At the r²SCAN+U level, O4 Ti1 V2 (No. 12) shows a crystal density of 4.79 g/cm³, a formation energy with respect to competing phases of 65 meV per atom and a density of states at the Fermi level of 0.23 per eV per atom.

According to r2SCAN, BaZnSiO4 (P63) has a crystal density of 4.70 g/cm³, a formation energy with respect to competing phases of 10 meV per atom and an energy of cohesion of 5.59 eV/atom.